Computed values

BaHCl(101)/CuNbO3(021)
functional: r2SCAN+rVV10 with HSE06 band edges
valence band discontinuity ΔE_v (positive if higher in BaHCl): -0.734 eV
conduction band discontinuity ΔE_c (positive if higher in BaHCl): 1.46 eV

Ac2O3(0001)/rhombohedral Al2O3(0001)
functional: r2SCAN+rVV10 with HSE06 band edges
valence band discontinuity ΔE_v (positive if higher in Ac2O3): 1.15 eV
conduction band discontinuity ΔE_c (positive if higher in Ac2O3): -2.17 eV

Bi2Te2S(0001)/hexagonal CdS(0001)A
functional: r2SCAN+rVV10 with HSE06 band edges
valence band discontinuity ΔE_v (positive if higher in Bi2Te2S): 1.06 eV
conduction band discontinuity ΔE_c (positive if higher in Bi2Te2S): -0.898 eV

Ia-3 Tm2O3(110) on F-43m ZnS(110)
functional: r2SCAN+rVV10 with HSE06 band edges
remark: 4f levels left out
valence band discontinuity ΔE_v (positive if higher in Tm2O3): -1.74 eV
conduction band discontinuity ΔE_c (positive if higher in Tm2O3): 0.496 eV

SrO(100)/hexagonal CdSe(11-20)
functional: r2SCAN+rVV10 with HSE06 band edges
valence band discontinuity ΔE_v (positive if higher in SrO): -0.433 eV
conduction band discontinuity ΔE_c (positive if higher in SrO): 2.88 eV

GaP(110)/CaF2(110), coincidence cell 4
functional: r2SCAN+rVV10 with HSE06 band edges
valence band discontinuity ΔE_v (positive if higher in GaP): 5.35 eV
conduction band discontinuity ΔE_c (positive if higher in GaP): -1.93 eV

Xe(111)/CaMg2As2(0001), coincidence cell 2
functional: r2SCAN+rVV10 with HSE06 band edges
valence band discontinuity ΔE_v (positive if higher in Xe): -4.38 eV
conduction band discontinuity ΔE_c (positive if higher in Xe): 0.752 eV

Ba4As2O(110)/hexagonal CdSe(10-10), coincidence cell 2
functional: r2SCAN+rVV10 with HSE06 band edges
valence band discontinuity ΔE_v (positive if higher in Ba4As2O): 1.71 eV
conduction band discontinuity ΔE_c (positive if higher in Ba4As2O): 1.38 eV

I4122 CdAs2(110) on C2/c SrAl4O7(100)
functional: r2SCAN+rVV10 with HSE06 band edges
valence band discontinuity ΔE_v (positive if higher in CdAs2): 3.66 eV
conduction band discontinuity ΔE_c (positive if higher in CdAs2): -1.02 eV

Ca2V2O7(101)/In2O3(100)
functional: r2SCAN+rVV10 with HSE06 band edges
valence band discontinuity ΔE_v (positive if higher in Ca2V2O7): -0.174 eV
conduction band discontinuity ΔE_c (positive if higher in Ca2V2O7): 1.73 eV

Y3Al5O12(110)/InGaAs2(112) [zincblende (110)]
functional: r2SCAN+rVV10 with HSE06 band edges
valence band discontinuity ΔE_v (positive if higher in Y3Al5O12): -3.33 eV
conduction band discontinuity ΔE_c (positive if higher in Y3Al5O12): 2.36 eV

rhombohedral LaAlO3(10-14)/ZrSe3(001)
functional: r2SCAN+rVV10 with HSE06 band edges
valence band discontinuity ΔE_v (positive if higher in LaAlO3): -1.62 eV
conduction band discontinuity ΔE_c (positive if higher in LaAlO3): 2.67 eV

Ge(100)/LiCl(100)
functional: r2SCAN+rVV10 with HSE06 band edges
valence band discontinuity ΔE_v (positive if higher in Ge): 3.53 eV
conduction band discontinuity ΔE_c (positive if higher in Ge): -3.70 eV

Fm-3m BaO(100) on Fd-3m Si(111), fit 4
functional: r2SCAN+rVV10 with HSE06 band edges
valence band discontinuity ΔE_v (positive if higher in BaO): -1.25 eV
conduction band discontinuity ΔE_c (positive if higher in BaO): 0.865 eV

Sr2GeSe4(100)/DyNiSb(110)
functional: r2SCAN+rVV10 with HSE06 band edges
remark: 4f levels left out
valence band discontinuity ΔE_v (positive if higher in Sr2GeSe4): -1.87 eV
conduction band discontinuity ΔE_c (positive if higher in Sr2GeSe4): 0.332 eV

P63/mmc MoS2(0001) on P4/nmm Bi2OS2(001)
functional: r2SCAN+rVV10 with HSE06 band edges
valence band discontinuity ΔE_v (positive if higher in MoS2): -0.110 eV
conduction band discontinuity ΔE_c (positive if higher in MoS2): 0.396 eV

P4/nmm AgLaOS(001) on Pm-3m BaSnO3(100)
functional: r2SCAN+rVV10 with HSE06 band edges
valence band discontinuity ΔE_v (positive if higher in AgLaOS): 0.855 eV
conduction band discontinuity ΔE_c (positive if higher in AgLaOS): 0.664 eV

R-3m RbTbS2(10-14) on P-3m1 ZrSe2(0001)
functional: r2SCAN+rVV10 with HSE06 band edges
remark: 4f levels left out
valence band discontinuity ΔE_v (positive if higher in RbTbS2): 0.113 eV
conduction band discontinuity ΔE_c (positive if higher in RbTbS2): 2.39 eV

RbNdS2(0001)/rhombohedral Al2O3(0001)
functional: r2SCAN+rVV10 with HSE06 band edges
remark: 4f levels left out
valence band discontinuity ΔE_v (positive if higher in RbNdS2): 2.66 eV
conduction band discontinuity ΔE_c (positive if higher in RbNdS2): -2.46 eV

Ba3SiO5(112)/polar orthorhombic ZrO2(110), coincidence cell 2
functional: r2SCAN+rVV10 with HSE06 band edges
valence band discontinuity ΔE_v (positive if higher in Ba3SiO5): 1.76 eV
conduction band discontinuity ΔE_c (positive if higher in Ba3SiO5): 1.19 eV

CsGeI3(11-20)/As2Se3(010)
functional: r2SCAN+rVV10 with HSE06 band edges
valence band discontinuity ΔE_v (positive if higher in CsGeI3): 0.483 eV
conduction band discontinuity ΔE_c (positive if higher in CsGeI3): -0.414 eV

R-3 CaSnO3(01-12) on P-4m2 InGaAs2(112) [zincblende (110)]
functional: r2SCAN+rVV10 with HSE06 band edges
valence band discontinuity ΔE_v (positive if higher in CaSnO3): -2.92 eV
conduction band discontinuity ΔE_c (positive if higher in CaSnO3): 1.32 eV

cubic ZnS(110)/PoO2(110)
functional: r2SCAN+rVV10 with HSE06 band edges
valence band discontinuity ΔE_v (positive if higher in ZnS): 0.791 eV

ScVO4(110)/Cu2HgSiS4(110)
functional: r2SCAN+rVV10 with HSE06 band edges
valence band discontinuity ΔE_v (positive if higher in ScVO4): -2.84 eV
conduction band discontinuity ΔE_c (positive if higher in ScVO4): -0.343 eV

Mg2Si(111)/BiO2(111)
functional: r2SCAN+rVV10 with HSE06 band edges
valence band discontinuity ΔE_v (positive if higher in Mg2Si): 2.19 eV
conduction band discontinuity ΔE_c (positive if higher in Mg2Si): 0.414 eV

SrSe(100)/SiO2(110) [I-42d], coincidence cell 2
functional: r2SCAN+rVV10 with HSE06 band edges
valence band discontinuity ΔE_v (positive if higher in SrSe): 3.04 eV
conduction band discontinuity ΔE_c (positive if higher in SrSe): -1.84 eV

BaSiO3(001)/K3As(10-11)
functional: r2SCAN+rVV10 with HSE06 band edges
valence band discontinuity ΔE_v (positive if higher in BaSiO3): -3.83 eV
conduction band discontinuity ΔE_c (positive if higher in BaSiO3): 1.90 eV

cubic SrZrO3(110)/SnS(100)
functional: r2SCAN+rVV10 with HSE06 band edges
valence band discontinuity ΔE_v (positive if higher in SrZrO3): -2.73 eV
conduction band discontinuity ΔE_c (positive if higher in SrZrO3): 0.891 eV

CaIn2P2(10-10)/BaCu4S3(011)
functional: r2SCAN+rVV10 with HSE06 band edges
valence band discontinuity ΔE_v (positive if higher in CaIn2P2): 0.653 eV
conduction band discontinuity ΔE_c (positive if higher in CaIn2P2): 0.928 eV

Sb2Te3(0001)/Ba2Bi2O5(10-1)
functional: r2SCAN+rVV10 with HSE06 band edges
valence band discontinuity ΔE_v (positive if higher in Sb2Te3): 0.307 eV
conduction band discontinuity ΔE_c (positive if higher in Sb2Te3): -2.21 eV

P21/c La2Si2O7(011) on Fm-3m CaF2(110)
functional: r2SCAN+rVV10 with HSE06 band edges
valence band discontinuity ΔE_v (positive if higher in La2Si2O7): 2.27 eV
conduction band discontinuity ΔE_c (positive if higher in La2Si2O7): -0.273 eV

Pnma LaInO3(001) on Fd-3m Ge(110), fit 2
functional: r2SCAN+rVV10 with HSE06 band edges
valence band discontinuity ΔE_v (positive if higher in LaInO3): -2.69 eV
conduction band discontinuity ΔE_c (positive if higher in LaInO3): 0.986 eV